First-principles data

Formula  Space group  System  Method  Remark  Ionisation energy [eV]
Ba2CaWO6(0 1 0) surface  C2/m  t_film = 11.8 Å  PBEsol  -  5.27
GaAl2Sb3(0 1 0) surface  Cc  t_film = 13.0 Å  r²SCAN  -  4.96
FrGaS2(0 0 1) surface  C2/c  t_film = 8.2 Å  r²SCAN  -  5.48
Si2CGe  Fmm2  (110) surface, 13.0 Å film  r²SCAN  -  4.85
CsPO2H2(1 0 0) surface  Pnma  t_film = 12.7 Å  sX-LDA  -  6.72
CdSn3Se4(10-10) surface  R-3m  t_film = 6.0 Å  r²SCAN  -  4.80
ordered In0.5Ga0.5P(11-20) surface  P3m1  t_film = 8.0 Å  PBEsol  -  5.44
PbGe2Br6  C2/m  freestanding sheet, 1-layer slab  mBEEF  -  7.11
SnGeSe3  P21/c  freestanding sheet, 2 layers thick  rVV10  -  5.38
HfPtSe2Te2  Cm  sheet, 1 layer  HSE06+D3(BJ)  doubtful  5.23
B4PAs2Sb  Cm  (010) surface, 6.8 Å film  HISS+SOC  -  6.03
Sr2ZnPAs  Cmc21  (100) surface, 6.3 Å film  HISS  -  3.95